Hf6RuSn2 [P-62m] by r2SCAN => bulk modulus 127 GPa
Sc4SnGeC [Cmcm] by r2SCAN => resistivity–mean free path product along the worst axis 190 ×10⁻¹⁶ Ω m²
Hf3SiC [Cmcm] by r2SCAN => CIELAB lightness L* 71, CIELAB red-green coordinate a* 1, b* value -1, colour coordinate C* (CIELAB) 1
SrSb2Te4 [Cmcm] by r2SCAN => Eg (r2SCAN, no SOC) 0.35 eV
TlGaSiO4 [P31c] by r2SCAN => formation energy -2.24 eV atom⁻¹
Na2AuBi [Cmcm] by r²SCAN+rVV10 => bulk modulus 28 GPa
Fe3IrP8 [P2/m] by r2SCAN => bare plasma frequency ωpl 1.69 eV, rms band velocity at the Fermi level 3.18 ×10⁵ m/s, ρλ 59.3 ×10⁻¹⁶ Ω m², minimum plasma energy ħω_p 0.97 eV, largest principal value of ωp 2.18 eV, resistivity × MFP along the best axis 37.3 ×10⁻¹⁶ Ω m²
Mg2CrSbO6 [P21/m] by r²SCAN+U => bulk-to-shear modulus ratio 1.84, compressional wave velocity 7.85 km s⁻¹, transverse speed of sound 4.41 km s⁻¹, average acoustic velocity 4.90 km s⁻¹, Debye temp. 674 K, κ_min 2.0 W/m-K
La3NiIr [C2/m] by r2SCAN => mean atoms-in-molecules (AIM) charge on La 1.10 e, mean atoms-in-molecules (AIM) charge on Ni -1.35 e, mean atoms-in-molecules (AIM) charge on Ir -1.96 e
La5Ni2As [I4/mcm] by r2SCAN => real relative permittivity (n² − k²) at 633 nm -2.6, imaginary part of the relative permittivity at 633 nm 17
ScInCl6 [C2] by r²SCAN+rVV10 => me* 3.00 m_e
MnFe3(PO4)4 [Pmn2_1] by r²SCAN+U => formation energy -2.23 eV atom⁻¹
C14H14BrNO3 [P-1] by r²SCAN+rVV10 shifted to the HSE06 gap => a-axis refractive index at 589 nm 1.63, refractive index at 41° from [001] at a wavelength of 589 nm 1.91, n(589 nm) at 25° from the b axis 2.17
PbSn3Br8 [R-3m] by r²SCAN+rVV10 shifted to the HSE06 gap => static refractive index n(0) 2.27, ε_inf 5.17, real refractive index (589 nm) 2.41, birefringence in the long-wavelength limit 0.081, 589 nm birefringence 0.085, Abbe number (νd) 12
C14H15N3O5S2 [P1] by r²SCAN+rVV10 => me* 11.00 m_e
Rb5I3Br2 [C2/m] by r²SCAN+rVV10 => hole eff. mass (b direction) 1.8 m_e, mh at 6° to [100] 2.6 m_e, hole effective mass at 6° from the normal to the ab plane 15 m_e
BaNbTeO6 [P-31c] by r2SCAN => imaginary dielectric function ε2 (interband only) at 3 eV 0.03, imaginary dielectric function ε2 (interband only) at 5 eV 1.7
Cr2CoIr [I4/mmm] by r2SCAN => imaginary dielectric function ε2 (interband only) at 0.5 eV 96, imaginary dielectric function ε2 (interband only) at 0.75 eV 66, imaginary dielectric function ε2 (interband only) at 1 eV 58, imaginary dielectric function ε2 (interband only) at 1.25 eV 40, imaginary dielectric function ε2 (interband only) at 1.5 eV 31, imaginary dielectric function ε2 (interband only) at 2 eV 32
Ti12Ga3Ge [Pmmm] by r2SCAN => DOS at the Fermi level 0.88 per eV per atom
V4Ga2N [I41/amd] by r2SCAN => imaginary dielectric function ε2 (interband only) at 3 eV 15, imaginary dielectric function ε2 (interband only) at 5 eV 8.9
Ag3Ni3TeO8 [C2/m] by r²SCAN+U => saturation magnetization 0.079 T, spin polarisation at the Fermi level 37 %
Ra2TeSe2 [I4/mmm] by r²SCAN+rVV10 => minimum tellurium–selenium bond distance d_min 2.86 Å, minimum radium–selenium bond distance d_min 3.33 Å
ScTi3Sn2C2 [P3m1] by r2SCAN => DOS at EF with SOC 0.38 per eV per atom
InGa6Al [P4/mmm] by r2SCAN => In 5s partial density of states at the Fermi level per eV per In atom 0.10, In 5p partial density of states at the Fermi level per eV per In atom 0.23, Ga 4s partial density of states at the Fermi level per eV per Ga atom 0.11, Ga 4p partial density of states at the Fermi level per eV per Ga atom 0.25, Al 3p partial density of states at the Fermi level per eV per Al atom 0.19